{"compound": "polar o-ZrO2 with 6.25% of the cations replaced by Zn and 3.12% of the O sites left vacant as compensation", "system": "relaxed lattice parameters and positions (zero stress), one Zr30Zn2O62 SQS, no configurational averaging", "method": "DFT-HSE06", "remark": "not checked against measurements", "lattice constant a [Å]": 5.247, "b lattice parameter [Å]": 5.062, "lattice constant c [Å]": 5.097}
{"compound": "B-doped layered hexagonal AlN (8.33% of cation sites, layers held flat)", "system": "relaxed lattice parameters and positions (zero stress), one Al44B4N48 SQS, no configurational averaging", "method": "DFT-r2SCAN", "remark": "not checked against measurements", "lattice constant a [Å]": 3.204, "lattice constant c [Å]": 4.300}
{"compound": "polar orthorhombic (Pca21) ZrO2 with 6.25% Ge on the cation sites, the dopants filling adjacent cation planes in turn, normal to the b axis", "system": "no external stress, supercell composition Zr30Ge2O64", "method": "DFT (LDA)", "remark": "not checked against measurements", "lattice constant a [Å]": 5.219, "b lattice parameter [Å]": 5.009, "lattice constant c [Å]": 5.026}
{"compound": "rutile polymorph of TiO2", "system": "(100) film at -1% biaxial strain, space group Pnnm, the ideal rutile cell's axes", "method": "r2SCAN+rVV10", "remark": "not checked against measurements", "a [Å]": 4.642, "b-axis lattice constant [Å]": 4.538, "lattice parameter c [Å]": 2.921, "formula unit volume V_fu [Å³]": 30.77}
{"compound": "zinc blende Al0.67Sc0.33N with Mg on 8.33% of the cation sites and Ti on 8.33% of the cation sites", "system": "stress-free, one quasi-random Al24Sc16Ti4Mg4N48 cell", "method": "DFT-PBEsol", "remark": "not checked against measurements", "lattice constant a [Å]": 4.576}
{"compound": "wurtzite GaN with 12.5% Sr and 12.5% Zr on the cation sublattice", "system": "relaxed lattice parameters and positions (zero stress), one Ga36Sr6Zr6N48 SQS, no configurational averaging", "method": "DFT-PBEsol", "remark": "not checked against measurements", "lattice constant a [Å]": 3.336, "lattice constant c [Å]": 5.318}
{"compound": "polar orthorhombic (Pca21) Hf0.5Zr0.5O2 with Gd on 6.25% of the cation sites and compensating vacancies on 1.56% of the O sites", "system": "(001) film at -2% biaxial strain, one quasi-random Hf15Zr15Gd2O63 cell", "method": "DFT-PBEsol", "remark": "not checked against measurements", "lattice constant a [Å]": 5.154, "b lattice parameter [Å]": 4.951, "lattice constant c [Å]": 5.160}
{"compound": "Ga-doped layered hexagonal Al0.75Sc0.25N (8.33% of cation sites, layers held flat)", "system": "on a wurtzite-phase (0001) template at -1% epitaxial strain, single quasirandom Al32Sc12Ga4N48 supercell", "method": "DFT-PBEsol", "remark": "not checked against measurements", "lattice constant a [Å]": 3.197, "lattice constant c [Å]": 4.546}